DFT results

[GGA-PBEsol] iron cobalt sulfide (FeCo2S4) [C2/m]: average Co-site bond length (6 nearest neighbors) = 2.252 angstrom
[r²SCAN] calcium cobalt zinc oxide (Ca2CoZnO6) [C2/m]: average Co-site bond length (6 nearest neighbors) = 1.841 angstrom
[r²SCAN] cobalt tin telluride (CoSnTe) [P21/c]: average Co-site bond length (6 nearest neighbors) = 2.559 angstrom